First-principles data

Formula & Space group & Theory & Remark & Result \\
\hline
HfNb2Au6 & R-3m & r2SCAN meta-GGA & - & real part of the dielectric function at 633 nm -6.1; imaginary part of the dielectric function at 633 nm 34 \\
ordered ScIn₀.₅Al₀.₅ & I4/mmm & r2SCAN meta-GGA & - & orbital-resolved DOS at EF for Sc 3d (eV⁻¹ per Sc atom) 0.78; orbital-resolved DOS at EF for In 5s (eV⁻¹ per In atom) 0.007; orbital-resolved DOS at EF for In 5p (eV⁻¹ per In atom) 0.20; orbital-resolved DOS at EF for Al 3p (eV⁻¹ per Al atom) 0.18 \\
DyCoSi & Pnma & r2SCAN meta-GGA & With all its spins parallel, the crystal lies 31 meV per spin above this order in r2SCAN, which is far less than in the model. So its spins don't follow the model, and none of these values can be relied on & average on-site plus induced spin moment μs per Co 0.74 μ_B \\
La2CoGeO6 & P21/c & r²SCAN+U & - & mean atomic volume 12.0 Å³/atom \\